When aluminum tantalum vanadium oxide (Al₆TaV₃O₁₆) (space group P1̄, No. 2) is calculated with a learned potential, at 300 K with vibrations, on a structure that the potential relaxed and DFT didn't, the volume at 300 K from a machine-learned potential including vibrational effects is 9.37 A^3/atom.